1. clean p(2×2)-reconstructed Ge(100) surface with asymmetric (buckled) dimers after uptake of 4.7 HCl/nm², removal of one surface atom as GeCl4(g), in-plane supercell area: 1.28 nm2: HSE06//r2SCAN+rVV10 (remark: not checked against measurements; a rebuilt layer, which a real surface needn't reach; an upper bound) removal energy (at the easiest site found, with any ligands taken from the surface) 2.90 eV
2. clean Cu(110) surface after uptake of 16.7 H atoms/nm², removal of one surface atom as Cu(g), in-plane supercell area: 0.72 nm2: r2SCAN+rVV10 (remark: not checked against measurements; a rebuilt layer, which a real surface needn't reach; an upper bound) removal energy (at the easiest site found, with any ligands taken from the surface) 4.21 eV
3. initially bare amorphous Al2O3, after adsorbing 14.4 HCl per nm², removal of one surface atom as AlCl3(g), 1.11 nm² cell: rev-vdW-DF2//r2SCAN+rVV10 (remark: not checked against measurements; a rebuilt layer, which a real surface needn't reach; an upper bound; one patch of a glass that a learned potential made) removal energy (at the easiest site found, with any ligands taken from the surface) 1.53 eV
4. initially bare Ru(0001), after adsorbing 4.0 N per nm², removal of one surface atom as Ru(g), 0.76 nm² cell: r2SCAN+rVV10 (remark: not checked against measurements; an upper bound) removal energy (at the easiest site found, with any ligands taken from the surface) 8.99 eV